PBEsol predicts that rhombohedral Ni3WV3Si5 in R3m has a volume of 14.0 Å3/atom.